| compound | symmetry | functional | result |
|---|---|---|---|
| Ni3S | C2 | r2SCAN | Ni 3d projected DOS at the Fermi level (states/eV per Ni atom) 0.87; S 3p projected DOS at the Fermi level (states/eV per S atom) 0.27 |
| Ni4 Sb3 Sr2 Zn1 | P-4m2 | r2SCAN | Sr 4d projected DOS at the Fermi level (states/eV per Sr atom) 0.41; Ni 3d projected DOS at the Fermi level (states/eV per Ni atom) 0.64; Zn 3d projected DOS at the Fermi level (states/eV per Zn atom) 0.007; Sb 5s projected DOS at the Fermi level (states/eV per Sb atom) 0.027; Sb 5p projected DOS at the Fermi level (states/eV per Sb atom) 0.40 |
| In3 Nb1 Ti4 | I4/mmm | r2SCAN | Ti 3d projected DOS at the Fermi level (states/eV per Ti atom) 0.80; Nb 4d projected DOS at the Fermi level (states/eV per Nb atom) 0.20; In 5s projected DOS at the Fermi level (states/eV per In atom) 0.003; In 5p projected DOS at the Fermi level (states/eV per In atom) 0.073 |
| TiAu4In | Pmmm | r2SCAN | Ti 3d projected DOS at the Fermi level (states/eV per Ti atom) 1.42; Au 5d projected DOS at the Fermi level (states/eV per Au atom) 0.067; In 5s projected DOS at the Fermi level (states/eV per In atom) 0.11; In 5p projected DOS at the Fermi level (states/eV per In atom) 0.18 |
| Rh1 Ti3 | Pm-3n | r2SCAN | Ti 3d projected DOS at the Fermi level (states/eV per Ti atom) 0.98; Rh 4d projected DOS at the Fermi level (states/eV per Rh atom) 0.30 |
| Cu1 Hf1 Ni4 | F-43m | r2SCAN | Hf 5d projected DOS at the Fermi level (states/eV per Hf atom) 0.24; Ni 3d projected DOS at the Fermi level (states/eV per Ni atom) 0.72; Cu 3d projected DOS at the Fermi level (states/eV per Cu atom) 0.056 |
| Cu2 In1 Rh1 Sc4 | R-3m | r2SCAN | Sc 3d projected DOS at the Fermi level (states/eV per Sc atom) 0.75; Rh 4d projected DOS at the Fermi level (states/eV per Rh atom) 0.17; Cu 3d projected DOS at the Fermi level (states/eV per Cu atom) 0.11; In 5s projected DOS at the Fermi level (states/eV per In atom) 0.014; In 5p projected DOS at the Fermi level (states/eV per In atom) 0.29 |
| Ba3 Mg7 Pt4 | C2/m | r2SCAN | Ba 5d projected DOS at the Fermi level (states/eV per Ba atom) 0.65; Pt 5d projected DOS at the Fermi level (states/eV per Pt atom) 0.14 |